First-principles data

RPBE ΔSCF on r²SCAN+rVV10 geometries predicts that a surface Al atom (bonded to 9 Al, and to Ta of the adsorbate; 0.1 Å below the adsorbate-free surface's top heavy atom; one of 2 alike) beside the adsorbed product of the step TaCl5 → TaCl4* + Cl* on bare Al(111) surface (surface concentration Γ = 0.91 nm⁻²) (remark: its lab check passed, but had no case like this; the product may have lower forms) has an Al 2p3/2 binding energy (referenced to the Fermi level, calibrated to one measured line) of 72.44 eV and an Al 2p3/2 relative binding energy (substrate line set to zero) of -0.21 eV.
r²SCAN-D4/SMD//B3LYP-D4 with 12 explicit outer waters predicts that the reaction [Al(H2O)6]³⁺ + C9H6NO⁻ ⇌ [Al(C9H6NO)(H2O)4]²⁺ + 2 H2O in aqueous solution (ligand, in any protonation state: 8-hydroxyquinolinate) (remark: the same calculation in ωB97M-V/SMD missed its lab check; the method's mean absolute error on like measurements is 2.9 log units) has a log10 of the complex formation constant at 25 °C of 10.2.